Computed values

With evGW0 from r2SCAN, we obtain for tetragonal magnesium gallium telluride Mg3Ga2Te4 (I41/amd, no. 141) a least direct gap by evGW0 of 1.02 eV. With r²SCAN, we obtain for Ti3Ni20P6 (Fm-3m) a volume of 11 Å³/atom. With HSE06, we obtain for trigonal magnesium zinc oxide Mg3Zn5O8 (P3m1, no. 156) a calculated least direct gap of 2.87 eV, a density of 4.61 g/cm³ and an energy above competing phases of 35 meV/atom. With r²SCAN, we obtain for Al15Si4 (I-43d) a root-mean-square Fermi velocity of 7.50 10⁵ m/s, a plasma frequency along a of 6.00 eV, a plasma frequency along b of 6.00 eV and a plasma frequency along c of 6.00 eV. Calculations on orthorhombic sodium copper vanadium oxide Na2CuVO4 (Pmn21, no. 31) with r2SCAN, harmonic yield a lowest optical phonon at Γ (negative if imaginary) by r2SCAN of 62 cm⁻¹, a highest phonon at Γ without the LO shift by r2SCAN of 823 cm⁻¹, a lowest phonon among the waves that double the cell (negative if imaginary) by r2SCAN of 21 cm⁻¹, a most imaginary phonon (negative, or 0 if there is none) by r2SCAN of 0 cm⁻¹, a top of the phonon spectrum by r2SCAN of 869 cm⁻¹ and a mean phonon frequency by r2SCAN of 326 cm⁻¹. With r²SCAN, we obtain for rhombohedral sodium copper sulfide NaCu3S8 (R-3, no. 148) a formation energy of -0.3 eV/atom. With r²SCAN, we obtain for YBeSi (P-6m2) a shear modulus of 90 GPa and a Young's modulus of 206 GPa. With r²SCAN, we obtain for Ag2CdGeTe4 (I-4m2) a net magnetic moment of 0.0 μB/atom. With r2SCAN, at 300 K with vibrations, we obtain for orthorhombic zinc beryllium telluride ZnBe2Te3 (Cmc21, no. 36) a volume at 300 K with vibrations by r2SCAN of 24.75 Å³ per atom. Calculations on cubic Ca6CBi2 (Fm-3m, no. 225) (temperature: 900, bands: hse06, carriers: electrons, doping: 19) with AMSET without the carriers' screening of phonons (r2SCAN's bands fitted to HSE06's, with spin-orbit coupling) yield a mobility of electrons at 900 K by AMSET of 29 cm²/(V s), a mobility of electrons at 900 K by AMSET along the second-best axis of 29 cm²/(V s), a share of polar phonons in the pure crystal's scattering of electrons at 900 K of 95 %, a rate at which polar phonons scatter electrons in the pure crystal at 900 K of 147.9 per ps, a mobility with 10¹⁹ electrons per cm³ at 900 K by AMSET of 28 cm²/(V s) and a conductivity with 10¹⁹ electrons per cm³ at 900 K by AMSET of 47 S/cm. Calculations on orthorhombic barium copper oxide BaCu2O4 (Fmmm, no. 69) with r2SCAN+rVV10 yield a density of 5.09 g/cm³, an energy above competing phases of 6 meV/atom and a cohesive energy of 4.59 eV/atom. Calculations on tetragonal Li-Cu-Be compound LiCuBe7 (I41md, no. 109) with r²SCAN yield a volume of 9 Å³/atom. Calculations on a (10-13)-oriented surface of hexagonal sodium niobium telluride NaNbTe2 (P63/mmc, no. 194) with r²SCAN (remark: perhaps lowered by a distortion) yield a surface energy of 0.5 J/m2. Calculations on rhombohedral scandium zirconium titanium nitride Sc5Zr2TiN8 (R-3m, no. 166) with r²SCAN yield a least plasma energy over polarisations of 2.65 eV, a ratio of the second-greatest to the greatest of the three principal plasma energies of 1, a share of sunlight that a flat surface absorbs of 46 %, a transmittance of daylight through a film 200 nm thick of 5 %, a plasmonic quality −ε1/ε2 at 555 nm of 0.00 and a reflectance at 555 nm of 11 %. Calculations on orthorhombic bismuth molybdenum telluride Bi2MoTe2 (Pmm2, no. 25) with r2SCAN+rVV10 yield a net magnetic moment of 0.0 μB/atom. Calculations on tetragonal sodium fluoride NaF2 (I4/mmm, no. 139) with r²SCAN yield a calculated band gap of 1.6 eV.